Calculated properties

Compound; Symmetry; Theory; Result
AgGaAl6; P4/mmm; r²SCAN; "unscreened plasma energy of free electrons 10.08 eV; least unscreened plasma energy over polarisations 9.43 eV; lowest plasmon 15.13 eV; plasmonic quality −ε1/ε2 at 633 nm 2.6; sunlight absorbed by an opaque piece 9 %; daylight through a 10 nm film 11 %"
hexagonal SnPdMg; P-62m, #189; r²SCAN; states at the Fermi level 0.28 per eV per atom
triclinic C12H8MnN10; P-1, #2; r2SCAN+rVV10; formation energy 0.1 eV per atom
orthorhombic SnGaPtCa; Cmc21, #36; r²SCAN; bulk modulus 74 GPa